Calculated properties

At the r2SCAN meta-GGA level, Al3InAs2Sb2 (space group Pmm2) shows a volume of 27 Å³ per atom.
According to DFT (PBEsol), InBAl2SbP3 (space group Pmm2) has a volume of 21 Å³ per atom.
According to PET-OMat-S (machine-learned potential), ScYO3 (space group P2_1/m) has a volume of 14 Å³ per atom.
According to PET-OMAD-S (machine-learned potential), ZrHf5 (space group P-6m2) has a volume of 22 Å³ per atom.
According to PET-OMAD-S (machine-learned potential), Zr2CN (space group P4/mmm) has a volume of 12 Å³ per atom.
At the DFT-LDA level, ZnCd3Te4 (space group P-43m) shows a volume of 31 Å³ per atom.
According to PBE+D3(BJ), SnGeS4 (space group P2/m) has a volume of 21 Å³ per atom.
According to DFT (PBEsol), TlNa4Cl4Br (space group C2/m) has a volume of 25 Å³ per atom.